Computed values

formula	case	functional	remark	result
amorphous In-Ga-Zn oxide (In:Ga:Zn = 1:3:6)	Zn atom (bonded to 4 O at 1.92 to 2.04 Å), defect-free, quenched sample 5	HSE06 on r²SCAN geometries	such values missed their lab check; a learned potential made the glass	quadrupole coupling C_Q of ⁶⁷Zn 21.9 MHz
amorphous Ga-Zn oxide (Ga:Zn = 1:5)	Zn atom (with a share of the trapped electrons; neighbours O at 1.99, 2.15 and 2.15 Å; nearest metal Zn at 2.42 Å; 1.63 Å from the defect) at an O vacancy (charge 0; the missing O was bonded to 1 Ga and 2 Zn; nearest metals Zn at 1.6 Å, Zn at 1.6 Å, Ga at 2.4 Å, Zn at 2.7 Å and Zn at 2.8 Å)	LAK on r²SCAN geometries	such values missed their lab check; a learned potential made the glass	quadrupole coupling C_Q of ⁶⁷Zn -17.7 MHz; field-gradient asymmetry η 0.66
a-InGaZnO (In:Ga:Zn = 5:1:6)	Zn atom (bonded to 4 O; 2.46 Å from the defect) at interstitial H (charge -1; as a hydroxyl; nearest metals Zn at 2.5 Å, Zn at 2.6 Å, Ga at 2.7 Å, In at 2.7 Å and In at 2.8 Å)	HSE06 on r²SCAN geometries	such values missed their lab check; a learned potential made the glass; it may ionize in a larger cell; metals trap two of the electrons, and in HSE06 such forms are almost never as stable as charge +1; includes a lasting rearrangement of the glass	quadrupole coupling C_Q of ⁶⁷Zn 30.1 MHz
amorphous In-Ga-Zn oxide (In:Ga:Zn = 2:1:2)	Zn atom (bonded to 4 O; 3.67 Å from the defect) at an O vacancy with one H 2.2 Å away (charge -1; as H on metal; the missing O was bonded to 1 In and 3 Zn; the metals nearest to the vacant site are Zn at 1.5 Å, In at 1.9 Å, Zn at 2.4 Å, Zn at 2.5 Å and Zn at 3.7 Å)	LAK on r²SCAN geometries	such values missed their lab check; a learned potential made the glass; metals trap two of the electrons, and in HSE06 such forms are almost never as stable as charge +1	quadrupole coupling C_Q of ⁶⁷Zn -22.7 MHz
amorphous In-Zn mixed oxide with a molar In-to-Zn ratio of 2:1	Zn atom (bonded to 4 O at 1.91 to 2.03 Å), quenched structure 8, no defects	HSE06 on r²SCAN geometries	such values missed their lab check; a learned potential made the glass	quadrupole coupling C_Q of ⁶⁷Zn 21.8 MHz
amorphous Ga-Zn mixed oxide with a molar Ga-to-Zn ratio of 1:2	Zn atom (bonded to 4 O at 1.92 to 2.12 Å), quenched structure 6, no defects	DFT-r2SCAN	such values missed their lab check; a learned potential made the glass	quadrupole coupling C_Q of ⁶⁷Zn 27.2 MHz; field-gradient asymmetry η 0.41
amorphous In-Zn oxide (In:Zn = 1:2)	Zn atom (bonded to 3 O and 1 H; to 4 O without the defect; 1.65 Å from the defect) at an O vacancy holding one H (charge +1; as H on metal; the missing O was bonded to 3 Zn; nearest metals Zn at 1.7 Å, Zn at 1.8 Å, Zn at 2.7 Å, Zn at 2.9 Å and Zn at 3.2 Å)	DFT-r2SCAN	such values missed their lab check; a learned potential made the glass	quadrupole coupling C_Q of ⁶⁷Zn 10.6 MHz; field-gradient asymmetry η 0.50
amorphous In-Zn oxide (In:Zn = 1:1)	Zn atom (bonded to 4 O; 3.71 Å from the defect) at an O vacancy holding two H (charge +2; as one H on metal and a hydroxyl; the missing O was bonded to 3 In; nearest metals In at 1.9 Å, In at 2.3 Å, In at 2.7 Å, Zn at 3.3 Å and Zn at 3.4 Å)	HSE06 on r²SCAN geometries	such values missed their lab check; a learned potential made the glass; includes a lasting rearrangement of the glass	quadrupole coupling C_Q of ⁶⁷Zn 40.7 MHz
a-InGaZnO (In:Ga:Zn = 5:1:3)	Zn atom (bonded to 3 O; 3.88 Å from the defect) at an O vacancy holding one H (charge -1; as H on metal; the missing O was bonded to 2 In, 1 Ga and 1 Zn; nearest metals Ga at 1.8 Å, In at 2.1 Å, In at 2.2 Å, Zn at 2.2 Å and In at 3.5 Å)	LAK on r²SCAN geometries	such values missed their lab check; a learned potential made the glass; it may ionize in a larger cell; metals trap two of the electrons, and in HSE06 such forms are almost never as stable as charge +1	quadrupole coupling C_Q of ⁶⁷Zn 56.9 MHz
a-InGaZnO (In:Ga:Zn = 2:1:3)	Zn atom (bonded to 4 O; 3.22 Å from the defect) at an O vacancy holding one H (charge -1; as H on metal; the missing O was bonded to 2 In and 2 Zn; nearest metals Zn at 1.5 Å, In at 1.7 Å, Zn at 2.1 Å, In at 2.5 Å and In at 3.5 Å)	HSE06 on r²SCAN geometries	such values missed their lab check; a learned potential made the glass; it may ionize in a larger cell; metals trap two of the electrons, and in HSE06 such forms are almost never as stable as charge +1	quadrupole coupling C_Q of ⁶⁷Zn 25.5 MHz
amorphous InGaZnO4 (a-InGaZnO4)	Zn atom (with a share of the trapped electrons; neighbours O at 1.99, 2.00 and 2.02 Å; nearest metal Ga at 2.44 Å; 1.86 Å from the defect) at an O vacancy with one H 3.4 Å away (charge -1; as H on metal; the missing O was bonded to 3 In and 1 Ga; the metals nearest to the vacant site are Ga at 1.5 Å, Zn at 1.9 Å, Ga at 2.2 Å, Zn at 3.2 Å and Ga at 3.3 Å)	DFT-r2SCAN	such values missed their lab check; a learned potential made the glass; metals trap two of the electrons, and in HSE06 such forms are almost never as stable as charge +1	quadrupole coupling C_Q of ⁶⁷Zn -18.1 MHz; field-gradient asymmetry η 0.48
amorphous Ga-Zn mixed oxide with a molar Ga-to-Zn ratio of 1:1	Zn atom (bonded to 5 O; 2.65 Å from the defect) at an O vacancy with one H 2.2 Å away (charge -1; as H on metal; the missing O was bonded to 1 Ga and 3 Zn; the metals nearest to the vacant site are Ga at 1.5 Å, Zn at 1.7 Å, Zn at 1.8 Å, Zn at 2.0 Å and Ga at 3.3 Å)	HSE06 on r²SCAN geometries	such values missed their lab check; a learned potential made the glass; metals trap two of the electrons	quadrupole coupling C_Q of ⁶⁷Zn 15.2 MHz
a-InGaZnO (In:Ga:Zn = 1:4:1)	Zn atom (bonded to 4 O; 3.24 Å from the defect) at an O vacancy holding one H (charge -1; as H on metal; the missing O was bonded to 1 In and 2 Ga; nearest metals Ga at 1.8 Å, Ga at 2.0 Å, In at 2.5 Å, Zn at 3.3 Å and Ga at 3.4 Å)	DFT-r2SCAN	such values missed their lab check; a learned potential made the glass; it may ionize in a larger cell; metals trap two of the electrons, and in HSE06 such forms are almost never as stable as charge +1	quadrupole coupling C_Q of ⁶⁷Zn -25.6 MHz; field-gradient asymmetry η 0.58
amorphous In-Zn mixed oxide with a molar In-to-Zn ratio of 1:5	Zn atom (neighbours O at 1.94, 1.95 and 1.95 Å; H at 1.65 Å; nearest metal Zn at 2.85 Å; 1.65 Å from the defect) at an O vacancy holding two H (charge 0; as two H on metals; the missing O was bonded to 2 In and 2 Zn; nearest metals Zn at 2.1 Å, Zn at 2.1 Å, In at 2.2 Å, In at 2.8 Å and Zn at 3.2 Å)	LAK on r²SCAN geometries	such values missed their lab check; a learned potential made the glass; the sign means little, as η is near 1	quadrupole coupling C_Q of ⁶⁷Zn -12.9 MHz; field-gradient asymmetry η 0.87
a-InGaZnO (In:Ga:Zn = 2:3:1)	Zn atom (bonded to 4 O at 1.88 to 2.08 Å), quenched structure 8, no defects	HSE06 on r²SCAN geometries	such values missed their lab check; a learned potential made the glass	quadrupole coupling C_Q of ⁶⁷Zn 23.6 MHz
amorphous Ga-Zn oxide (Ga:Zn = 5:1)	Zn atom (bonded to 4 O; 3.71 Å from the defect) at an O vacancy (charge +2; the missing O was bonded to 3 Ga; nearest metals Ga at 1.5 Å, Ga at 2.0 Å, Ga at 2.8 Å, Ga at 3.0 Å and Ga at 3.4 Å)	HSE06 on r²SCAN geometries	such values missed their lab check; a learned potential made the glass; the sign means little, as η is near 1	quadrupole coupling C_Q of ⁶⁷Zn 38.8 MHz
amorphous In-Zn mixed oxide with a molar In-to-Zn ratio of 1:3	Zn atom (with a share of the trapped electrons; neighbours O at 1.95 and 1.96 Å; nearest metal In at 2.72 Å; 1.53 Å from the defect) at an O vacancy with one H 3.5 Å away (charge -1; as H on metal; the missing O was bonded to 1 In and 3 Zn; the metals nearest to the vacant site are Zn at 1.5 Å, Zn at 2.0 Å, Zn at 2.1 Å, In at 2.1 Å and In at 3.5 Å)	HSE06 on r²SCAN geometries	such values missed their lab check; a learned potential made the glass; it may ionize in a larger cell; metals trap two of the electrons, and in HSE06 such forms are almost never as stable as charge +1	quadrupole coupling C_Q of ⁶⁷Zn 42.3 MHz; field-gradient asymmetry η 0.26
amorphous Ga-Zn mixed oxide with a molar Ga-to-Zn ratio of 2:1	Zn atom (bonded to 4 O; to 5 O without the defect; 2.34 Å from the defect) at an O vacancy (charge 0; the missing O was bonded to 2 Ga and 1 Zn; nearest metals Ga at 1.4 Å, Ga at 1.7 Å, Zn at 2.3 Å, Ga at 3.1 Å and Ga at 3.1 Å)	HSE06 on r²SCAN geometries	such values missed their lab check; a learned potential made the glass	quadrupole coupling C_Q of ⁶⁷Zn 20.4 MHz
amorphous In-Ga-Zn oxide (In:Ga:Zn = 3:2:1)	Zn atom (bonded to 5 O at 1.96 to 2.27 Å), defect-free, quenched sample 3	HSE06 on r²SCAN geometries	such values missed their lab check; a learned potential made the glass	quadrupole coupling C_Q of ⁶⁷Zn -19.9 MHz